Computed values

We ran r2SCAN on Sm2Ru3Ge5 (space group Ibam, orthorhombic) and found that its nearest-neighbour bond length d(Ru–Ge) is 2.43 angstrom and its nearest-neighbour bond length d(Sm–Ge) is 2.99 angstrom.